Calculated properties

Compound & Symmetry & System & Functional & Remark & Result \\
\hline
Ge & - & substitutional cobalt impurity (CoGe), at the measured lattice, charge -1, spin 1, about C3v symmetry, nucleus: Co with 4 Ge at 2.36 to 2.39 Å, part of the defect and with the most spin & PBEsol on HSE06 geometries & a mean over unlike nuclei or directions; sensitive to the k-mesh & spin density integrated over the atom's Voronoi cell 1.367 electrons \\
4H-SiC & - & interstitial ruthenium atom (Ru_i), 4H polytype, charge -1, spin 1/2, about C1 symmetry, nucleus: Si with 4 C at 1.86 to 2.01 Å and 1 Ru at 2.28 Å, 2.28 Å from the atom with the most spin & HSE & - & spin density integrated over the atom's Voronoi cell 0.007 electrons; s-orbital spin population in the atom's PAW sphere -0.002 electrons; p-orbital spin population in the atom's PAW sphere -0.004 electrons; d-orbital spin population in the atom's PAW sphere 0.006 electrons \\
baddeleyite-type HfO2 & - & strontium–copper defect pair (Sr_Hf–Cu_i), charge 0, spin 1/2, about C1 symmetry, nucleus: Hf with 7 O at 2.04 to 2.24 Å and 1 Cu at 2.55 Å, 2.55 Å from the atom with the most spin & HSE & - & spin density integrated over the atom's Voronoi cell -0.006 electrons; d-orbital spin population in the atom's PAW sphere -0.005 electrons \\
HfZrO4 & Pc & Co on Hf's site, polar orthorhombic phase, Hf and Zr in alternate (001) planes, charge -2, spin 3/2, about C1 symmetry, nucleus: O with 1 Hf at 2.09 Å, 2 Zr at 2.11 to 2.19 Å and 1 Co at 2.26 Å, 2.26 Å from the atom with the most spin & r2SCAN on HSE06 geometries & - & spin density integrated over the atom's Voronoi cell 0.035 electrons \\
alpha-Al2O3 & - & chlorine–zirconium defect pair (ClO–ZrAl), charge 0, spin 1, about C1 symmetry, nucleus: O with 3 Al at 1.82 to 1.95 Å and 1 Zr at 2.31 Å, 2.31 Å from the atom with the most spin & r2SCAN on HSE06 geometries & the ground state is unsure & spin density integrated over the atom's Voronoi cell 0.041 electrons \\
cubic Y2O3 & #206 & silicon–zirconium defect pair (SiY–ZrY), charge +1, spin 1/2, on the Y site with 6 O at a mean 2.28 Å and the Y site with 6 O at a mean 2.28 Å, about C1 symmetry, nucleus: Zr with 6 O at 2.05 to 2.76 Å, part of the defect and with the most spin & PBEsol on HSE06 geometries & this charge is never the stable one & spin density integrated over the atom's Voronoi cell 0.388 electrons \\
MgO & - & nitrogen–hydrogen defect pair (N_O–H_i), charge -1, spin 1/2, about Cs symmetry, nucleus: O with 1 H at 1.91 Å and 6 Mg at 2.02 to 2.26 Å, 1.91 Å from the atom with the most spin, mean of 2 alike & r2SCAN on HSE06 geometries & this charge is never the stable one & spin density integrated over the atom's Voronoi cell 0.126 electrons \\
GaN & - & magnesium–manganese defect pair (MgGa–MnGa), charge -1, spin 2, about Cs symmetry, nucleus: Mn with 4 N at 1.89 to 2.02 Å, part of the defect and with the most spin & PBEsol on HSE06 geometries & - & spin density integrated over the atom's Voronoi cell 3.538 electrons \\